First-principles data

| Crystal | Symmetry | System | Functional | Remark | Result |
|---|---|---|---|---|---|
| Ca-Mg compound Ca3Mg2 | P4/mbm, #127 | - | SevenNet-l3i5 (machine-learned potential) | doubtful: it relaxed to a cell whose proportions differ from the given one's by over 8% | elastic constant C44 14.72 GPa; Poisson's ratio (Hill average) 0.327; longitudinal speed of sound in a polycrystal 4.874 km/s; transverse speed of sound in a polycrystal 2.471 km/s; elastic Debye temperature 253.0 K |
| NaAgCl2 | P3m1 | - | PET-MAD-S 1.6 (machine-learned potential) | - | energy of formation -1.37 eV/atom |
| cesium selenide (Cs2Se) | Fdd2, #43 | - | PBEsol | - | volume 46.0 Å³/atom |
| Sc3NTe3 | P-62m, #189 | - | PBE | - | energy of formation -1.27 eV/atom |
| nickel zinc molybdenum oxide (NiZn2MoO6) | R3, #146 | - | PBE+U | - | largest spin moment on one atom 1.790 μB |
| IrNiSi2 | Pmn21 | - | optB88-vdW | - | calculated band gap 0.00 eV |
| vanadium oxide (V2O5) | I4/mmm, #139 | - | PW91 | - | density of states within about 0.2 eV of the Fermi level 0.309 states/eV per atom |
| Cd2BVO6 | R3 | - | HSE03 | - | calculated smallest direct gap 3.784 eV |
| cesium silver cobalt fluoride (Cs2AgCoF6) | Fm-3m, #225 | - | PBE | - | net moment 0.34 μB/atom |
| Sc2Ge2Te5 | P-3m1 | P-3m1 order with 0% unlike pairs | PET-OMAD-S (machine-learned potential) | doubtful: it includes the strain energy of another functional's geometry | energy relative to the P-3m1 order with 29% unlike pairs 37.19 meV/atom |
| indium gallium aluminum nitride (InGa3Al2N6) | Cm, #8 | +2% uniaxial strain along [010] | PBEsol | - | longest distance from Al to its first shell of neighbours 1.956 Å; mean transverse strain -0.513 % |
| tungsten carbide (WC) | P6_3mc, #186 | on the lattice of WN | PBE | - | mean Fermi velocity 3.837 10⁵ m/s |